DFT results

We ran r²SCAN on LaCu2 (space group P6/mmm, No. 191) and found that its mean ρ0 × λ over crystal directions is 11.33 10⁻¹⁶ Ω m², its in-plane ρλ product is 9.919 10⁻¹⁶ Ω m², its (ρλ)_c is 15.81 10⁻¹⁶ Ω m², its Poisson's ratio from the Hill-averaged bulk and shear moduli is 0.392, its polycrystalline longitudinal elastic wave velocity vl is 3.644 km/s and its vt (polycrystal) is 1.538 km/s.
We ran r²SCAN on alpha-molybdenum diboride and found that its mean ρ0 × λ over crystal directions is 5.133 10⁻¹⁶ Ω m², its in-plane ρλ product is 5.496 10⁻¹⁶ Ω m², its (ρλ)_c is 4.534 10⁻¹⁶ Ω m², its Poisson's ratio from the Hill-averaged bulk and shear moduli is 0.265, its polycrystalline longitudinal elastic wave velocity vl is 8.560 km/s and its vt (polycrystal) is 4.842 km/s.
We ran GGA-PBEsol on C15 LaRh2 (space group Fd-3m) and found that its mean ρ0 × λ over crystal directions is 17.56 10⁻¹⁶ Ω m², its Poisson's ratio from the Hill-averaged bulk and shear moduli is 0.351, its polycrystalline longitudinal elastic wave velocity vl is 4.598 km/s, its vt (polycrystal) is 2.202 km/s and its θD^el is 280.6 K.
When gray antimony (Sb) (-2.25% biaxial strain parallel to (10-10), zero out-of-plane strain) is calculated with GGA-PBEsol, the mean ρ0 × λ over crystal directions is 50.46 10⁻¹⁶ Ω m², the ΔE vs. the undeformed cell is 10.50 meV/atom and the half-trace of the in-plane stress tensor (compression negative) is -2.678 GPa.
When Pd2CuIn (space group P3m1, No. 156) is calculated with GGA-PBEsol, the mean ρ0 × λ over crystal directions is 10.78 10⁻¹⁶ Ω m², the in-plane ρλ product is 9.409 10⁻¹⁶ Ω m², the (ρλ)_c is 15.23 10⁻¹⁶ Ω m², the Poisson's ratio from the Hill-averaged bulk and shear moduli is 0.369, the polycrystalline longitudinal elastic wave velocity vl is 4.280 km/s and the vt (polycrystal) is 1.952 km/s.
When ZrMoN2 (space group P-6m2, No. 187) is calculated with r²SCAN, the mean ρ0 × λ over crystal directions is 19.61 10⁻¹⁶ Ω m², the in-plane ρλ product is 16.77 10⁻¹⁶ Ω m², the (ρλ)_c is 29.64 10⁻¹⁶ Ω m², the Poisson's ratio from the Hill-averaged bulk and shear moduli is 0.290, the polycrystalline longitudinal elastic wave velocity vl is 7.711 km/s and the vt (polycrystal) is 4.197 km/s.
We ran GGA-PBEsol on AgPdSn2 (space group P-3m1, No. 164) and found that its mean ρ0 × λ over crystal directions is 11.26 10⁻¹⁶ Ω m², its in-plane ρλ product is 10.18 10⁻¹⁶ Ω m², its (ρλ)_c is 14.28 10⁻¹⁶ Ω m² and its Poisson's ratio from the Hill-averaged bulk and shear moduli is 0.382.
When Mo2AsB (space group P-6m2, No. 187) is calculated with GGA-PBEsol, the mean ρ0 × λ over crystal directions is 14.52 10⁻¹⁶ Ω m², the in-plane ρλ product is 16.12 10⁻¹⁶ Ω m², the (ρλ)_c is 12.10 10⁻¹⁶ Ω m², the Poisson's ratio from the Hill-averaged bulk and shear moduli is 0.259, the polycrystalline longitudinal elastic wave velocity vl is 6.988 km/s and the vt (polycrystal) is 3.987 km/s.
We ran GGA-PBEsol on TiVC2 (space group P4/mmm, No. 123) and found that its mean ρ0 × λ over crystal directions is 9.276 10⁻¹⁶ Ω m², its in-plane ρλ product is 10.05 10⁻¹⁶ Ω m², its (ρλ)_c is 8.036 10⁻¹⁶ Ω m², its Poisson's ratio from the Hill-averaged bulk and shear moduli is 0.205, its polycrystalline longitudinal elastic wave velocity vl is 10.32 km/s and its vt (polycrystal) is 6.287 km/s.
We ran r²SCAN on AgAl3 (space group I4/mmm) and found that its mean ρ0 × λ over crystal directions is 6.749 10⁻¹⁶ Ω m², its in-plane ρλ product is 6.453 10⁻¹⁶ Ω m², its (ρλ)_c is 7.432 10⁻¹⁶ Ω m², its Poisson's ratio from the Hill-averaged bulk and shear moduli is 0.356, its polycrystalline longitudinal elastic wave velocity vl is 5.306 km/s and its vt (polycrystal) is 2.507 km/s.
We ran r²SCAN on Ru2CuAl (space group I-4m2, No. 119) and found that its mean ρ0 × λ over crystal directions is 9.254 10⁻¹⁶ Ω m², its in-plane ρλ product is 8.706 10⁻¹⁶ Ω m², its (ρλ)_c is 10.59 10⁻¹⁶ Ω m², its Poisson's ratio from the Hill-averaged bulk and shear moduli is 0.363, its polycrystalline longitudinal elastic wave velocity vl is 5.843 km/s and its vt (polycrystal) is 2.708 km/s.
We ran GGA-PBEsol on LiAuGe (space group P63/mmc, No. 194) and found that its mean ρ0 × λ over crystal directions is 11.82 10⁻¹⁶ Ω m², its in-plane ρλ product is 13.85 10⁻¹⁶ Ω m², its (ρλ)_c is 9.146 10⁻¹⁶ Ω m², its Poisson's ratio from the Hill-averaged bulk and shear moduli is 0.364, its polycrystalline longitudinal elastic wave velocity vl is 3.419 km/s and its vt (polycrystal) is 1.580 km/s.
We ran GGA-PBEsol on MoVC2 (space group R3m, No. 160) and found that its mean ρ0 × λ over crystal directions is 8.922 10⁻¹⁶ Ω m², its in-plane ρλ product is 8.837 10⁻¹⁶ Ω m², its (ρλ)_c is 9.096 10⁻¹⁶ Ω m², its Poisson's ratio from the Hill-averaged bulk and shear moduli is 0.406, its polycrystalline longitudinal elastic wave velocity vl is 7.025 km/s and its vt (polycrystal) is 2.795 km/s.
When HfTiN2 (space group R3m, No. 160) is calculated with GGA-PBEsol, the mean ρ0 × λ over crystal directions is 12.84 10⁻¹⁶ Ω m², the in-plane ρλ product is 12.97 10⁻¹⁶ Ω m², the (ρλ)_c is 12.59 10⁻¹⁶ Ω m², the Poisson's ratio from the Hill-averaged bulk and shear moduli is 0.316, the polycrystalline longitudinal elastic wave velocity vl is 6.303 km/s and the vt (polycrystal) is 3.269 km/s.
When MoSiC2 (space group P-4m2, No. 115) is calculated with GGA-PBEsol, the mean ρ0 × λ over crystal directions is 7.974 10⁻¹⁶ Ω m², the in-plane ρλ product is 7.481 10⁻¹⁶ Ω m², the (ρλ)_c is 9.186 10⁻¹⁶ Ω m², the Poisson's ratio from the Hill-averaged bulk and shear moduli is 0.362, the polycrystalline longitudinal elastic wave velocity vl is 7.592 km/s and the vt (polycrystal) is 3.526 km/s.
When HfTiGe2 (space group P4/mmm, No. 123) is calculated with r²SCAN, the mean ρ0 × λ over crystal directions is 34.67 10⁻¹⁶ Ω m², the in-plane ρλ product is 34.99 10⁻¹⁶ Ω m², the (ρλ)_c is 34.06 10⁻¹⁶ Ω m² and the Poisson's ratio from the Hill-averaged bulk and shear moduli is 0.323.